DFT results

cubic CaF$_2$(110) on cubic ZnSe(110)
functional: r2SCAN+rVV10 with HSE06 band edges
valence offset (film less substrate): -4.59 eV
conduction offset (film less substrate): 2.56 eV

orthorhombic Sb$_2$S$_3$(100) on rhombohedral BaTiO$_3$(11$\bar{2}$0)
functional: r2SCAN+rVV10 with HSE06 band edges
valence offset (film less substrate): 1.71 eV
conduction offset (film less substrate): -0.170 eV

tetragonal AlInAs$_2$(001) [zincblende (100)] on tetragonal LaSF(001)
functional: r2SCAN+rVV10 with HSE06 band edges
valence offset (film less substrate): 2.24 eV
conduction offset (film less substrate): 1.28 eV

cubic InP(110) on SiO$_2$(001) (P4$_1$2$_1$2), coincidence cell 3
functional: r2SCAN+rVV10 with HSE06 band edges
valence offset (film less substrate): 3.38 eV
conduction offset (film less substrate): -2.80 eV

orthorhombic SrSnO$_3$(010) on cubic BN(100)
functional: r2SCAN+rVV10 with HSE06 band edges
valence offset (film less substrate): -1.59 eV
conduction offset (film less substrate): -3.81 eV

P-4m2 AlInAs2(100) [zincblende (110)] on Pn-3m Cu2O(110)
functional: r2SCAN+rVV10 with HSE06 band edges
valence offset (film less substrate): 0.423 eV
conduction offset (film less substrate): -0.131 eV

tetragonal BaAu$_2$O$_4$(112) on cubic Si(110)
functional: r2SCAN+rVV10 with HSE06 band edges
valence offset (film less substrate): -1.81 eV
conduction offset (film less substrate): 0.0818 eV

cubic TmN(100) on monoclinic ZnSiO$_3$(110)
functional: r2SCAN+rVV10 with HSE06 band edges
remark: 4f levels left out
valence offset (film less substrate): 4.08 eV
conduction offset (film less substrate): -0.538 eV